PBEsol+DMFT predicts that Co₂Pt₂Ni₃ [P1̄, no. 2] has a largest lasting moment of a d shell in the paramagnet of 1.167 μB, a largest instantaneous moment of a d shell of 1.748 μB and a mass enhancement of the quasiparticles of 2.362.

HSE12 gives a Gd dopant on an Y site (Gd_Y) in YIrZn [P31m, no. 157] (on 1 of 9 sublattice sites) a density of states within about 0.4 eV of the Fermi level of 0.356 states/eV per atom, a spin polarisation near the Fermi level of 2.49 %, a net spin moment of the cell of 7.105 μB and a largest spin moment on one atom of 7.092 μB.

GGA-PBEsol gives Y substituting for Nb (5-fold site) in γ-Nb4N3 [I4/mmm] (1 in 20) a substitution energy of -0.44 eV.

DFT-LDA predicts that a neutral Sb vacancy in GaAlNSb [Cc] (40-atom cell) (remark: doubtful) has a net spin moment of the cell of 0.002 μB and a largest spin moment on one atom of 0.000 μB.